Simulation summary

ordered Ga0.5Al0.5N in Pna2_1, no. 33 was studied in G0W0 with spin-orbit coupling, where its computed band gap equals 4.94 eV.